According to GGA-PBEsol, MgZnSn2O6 [Pm] (1 + 1 superlattice) has a mean nearest-neighbour (NN) distance of zinc for a coordination number of 5 of 2.050 Å and a mean nearest-neighbour (NN) distance of magnesium for a coordination number of 5 of 2.036 Å.